According to HSE06 at r2SCAN's lattice, the point defect Hᵢ in cubic ZnS (q = -1, C2v) has a mean bond length d_H–Zn from the defect H to its 2 nearest Zn atoms (64-atom host supercell, 1×1×1 k-mesh) of 1.808 angstrom.